DFT results

r2SCAN meta-GGA run on MnW3B8 [Fmmm] (remark: not the ground state) finished: mean distance from W to its 12 nearest neighbours = 2.396 Å